DFT results

Calculations on the (100) surface of CoNi4Cu5 (space group C2/m) (18.6 Å film) with WC yield a net magnetization of 0.35 μB per atom.

Calculations on NiPt7Zr (space group Fmm2, No. 42) with N12 yield a net magnetization of 0.06 μB per atom.

With DFT (r2SCAN), we obtain for Sc4Zr3TiCo8 (space group Pm-3m) (remark: doubtful) a net magnetization of 0.29 μB per atom.

With hybrid DFT (HSE06), we obtain for a (001) surface slab of CaCrO3 (ca. 8 Å thick, outermost oxygen exchanged for selenium) a net magnetization of 0.53 μB per atom.

With DFT (LDA), we obtain for Fe2Mn2Ni5Pd (space group Pmmm, No. 47) a net magnetization of 1.25 μB per atom.

Calculations on the (100) surface of Fe2Ni2Pd (space group P4/mbm, No. 127) (13.5 Å slab) with TASK yield a net magnetization of 1.65 μB per atom.

Calculations on a (001) surface slab of Co4Fe3 (slab thickness ca. 10 Å, Miller indices {100} in the underlying cubic lattice, Ni substitution at the outermost Co positions) with DFT-PBEsol yield a net magnetization of 1.87 μB per atom.

Calculations on the (0001) surface of Co3Fe4 (space group R-3m, No. 166) (5.7 Å slab) with DFT (r2SCAN) yield a net magnetization of 2.43 μB per atom.

Calculations on the (100) surface of FeRh2Pt (space group I-4m2) (5.7 Å film) with DFT-PBEsol yield a net magnetization of 1.02 μB per atom.

With DFT-PBEsol, we obtain for MnRh3Pt (space group P21/m) (remark: not the ground state) a net magnetization of 0.49 μB per atom.

Calculations on Ni4Mn3Fe (space group I4/mmm) with r2SCAN+rVV10 (remark: doubtful: it relaxed to a cell whose proportions differ from the given one's by over 8%) yield a net magnetization of 2.25 μB per atom.

With DFT (r2SCAN), we obtain for FePd2Pt2 (space group Cm, No. 8) a net magnetization of 0.94 μB per atom.

With DFT (r2SCAN), we obtain for a (001) surface slab of F8Ni2Pt (thickness: approx. 8 Å, indexing: ordered cell, substitution: Br for outermost F) a net magnetization of 0.36 μB per atom.

Calculations on the (010) surface of CuMnBiSe3 (space group P21/m) (3.9 Å film) with HISS (remark: not the ground state) yield a net magnetization of 0.83 μB per atom.

With DFT (LDA), we obtain for BiFe2O8Sb (space group Immm, No. 71) (remark: not the ground state) a net magnetization of 0.72 μB per atom.

With OFR2, we obtain for Au2Co8ScTi (space group P-4m2, No. 115) (remark: doubtful) a net magnetization of 0.89 μB per atom.

With DFT-PBEsol, we obtain for a (110) surface slab of Al3Co2Pt (thickness: approx. 8 Å, indexing: ordered cell, substitution: Si for outermost Al) a net magnetization of 0.09 μB per atom.

Calculations on FeCoB (space group Ima2) with MS-PBEl yield a net magnetization of 1.17 μB per atom.

With DFT-PBEsol, we obtain for the (010) surface of La2ZnIrO6 (space group P21/c) (8.6 Å film) (remark: doubtful: two programs disagree under PBEsol) a net magnetization of 0.10 μB per atom.

Calculations on the (010) surface of O4VW (space group Pbcn, No. 60) (11.0 Å slab) with DFT-PBEsol (remark: not the ground state) yield a net magnetization of 0.22 μB per atom.

With DFT (r2SCAN), we obtain for the (110) surface of Co2Pt3 (space group I4/mmm, No. 139) (3.8 Å slab) a net magnetization of 1.18 μB per atom.

With HISS, we obtain for ZrMnGe2 (space group P4/nmm) a net magnetization of 0.97 μB per atom.

Calculations on the (110) surface of Cl6Cs2Ru (space group Fm-3m, No. 225) (3.6 Å slab) with DFT-PBEsol yield a net magnetization of 0.22 μB per atom.

When FePt (L1_0, P4/mmm) is measured, the saturation moment per atom is 1.7 μB (approximate value, magnetometry). With DFT-PBEsol, we obtain for FePt (space group Pmma, No. 51) a net magnetization of 1.57 μB per atom.

Calculations on the (100) surface of trirutile NiO6Sb2 (4.7 Å slab) with DFT-PBEsol yield a net magnetization of 0.22 μB per atom.

With DFT (r2SCAN), we obtain for the (10-11) surface of Fe3GaAl (space group R-3m) (16.7 Å film) a net magnetization of 1.34 μB per atom.

With hybrid DFT (HSE06), we obtain for NbCrPt14 (space group P-1) a net magnetization of 0.15 μB per atom.

Calculations on B2CoCr2 (space group P4/mbm, No. 127) with DFT (r2SCAN) yield a net magnetization of 0.92 μB per atom.

With DFT-PBEsol, we obtain for the (110) surface of Cl6K2Pu (space group C2/m, No. 12) (11.7 Å slab) a net magnetization of 0.44 μB per atom.

Calculations on the (110) surface of Co2Ni2Pd (space group I4/mmm, No. 139) (5.4 Å slab) with hybrid DFT (HSE06) (remark: doubtful: the cells may be in different spin or electronic states, so their differences needn't come from the stated change) yield a net magnetization of 1.28 μB per atom.

With hybrid DFT (HSE06), we obtain for the (100) surface of ThCr2Si2-type Ir2Si2Tb (8.1 Å slab) a net magnetization of 1.26 μB per atom.

With TASK, we obtain for a sheet of ZrVS2Se2 (space group P2/m) (2 layers) a net magnetization of 0.18 μB per atom.